| Formula | Space group | Theory | Result |
|---|---|---|---|
| Mg8GaAl2 | Immm | r²SCAN | mean Bader charge (Mg) 1.35 e; mean Bader charge (Ga) -3.34 e; mean Bader charge (Al) -3.75 e |
| orthorhombic Cr2Ni3Pt3 | No. 47 | r²SCAN | magnetic moment 0.57 μB/atom |
| monoclinic Sr2CaUS6 | No. 14 | r²SCAN+rVV10 | electron density of states mass 33 m_e; effective density of conduction states at 300 K 4.8e+21 per cm³; distance to the next conduction band 0.00 eV; hole mass 3.0 m_e; hole density of states mass 5.1 m_e; effective density of valence states at 300 K 2.9e+20 per cm³ |
| PbLaFe2O6 | Imm2 | HSE06 | calculated gap of one spin 2.04 eV |
| rhombohedral La2Ir3Ga | No. 166 | r²SCAN | states at the Fermi level per eV per atom of its element (La 5d) 0.33; states at the Fermi level per eV per atom of its element (La 4f) 0.061; states at the Fermi level per eV per atom of its element (Ir 5d) 0.31; states at the Fermi level per eV per atom of its element (Ga 4s) 0.020; states at the Fermi level per eV per atom of its element (Ga 4p) 0.23 |
| tetragonal Ba2MgZn4In3 | No. 115 | r²SCAN | electrons per atom (filled shells, Ba 5p) 6.0; band centre from the Fermi level (filled shells, Ba 5p) -13.59 eV; electrons per atom (filled shells, Zn 3d) 10; band centre from the Fermi level (filled shells, Zn 3d) -7.28 eV; electrons per atom (filled shells, In 5s) 1.6; band centre from the Fermi level (filled shells, In 5s) -5.39 eV |
| monoclinic Sc4Ni2AlGe4 | No. 12 | r²SCAN | interband ε2 (0.5 eV) 40; interband ε2 (0.75 eV) 26; interband ε2 (1 eV) 26; interband ε2 (1.25 eV) 27; interband ε2 (1.5 eV) 23; interband ε2 (2 eV) 19 |
| orthorhombic Gd2FeSbO7 | No. 74 | r²SCAN+U | electron mass (along c) 3.1 m_e; electron mass (along b) 3.9 m_e; electron mass (along a) 4.1 m_e |